- monoclinic InGa₅Te₆ (space group #8), nanosheet, 2-layer stack: r2SCAN+D3(BJ) ionization potential 5.15 eV